Compound & System & Functional & Remark & Quadrupole coupling eQVzz/h of ⁴⁷Ti [MHz] \\
\hline
anatase (titanium dioxide) & Cr-on-Ti substitution, charge +2, spin 1, about Cs symmetry, nucleus: Ti with 6 O at 1.86 to 2.02 Å, 3.0 Å from the atom with the most spin, mean of 2 alike & PBEsol on HSE06 geometries & not checked against measurements; a lower, rearranged state exists; the ground state is unsure; not a gapped ground state in this method & 12.3 \\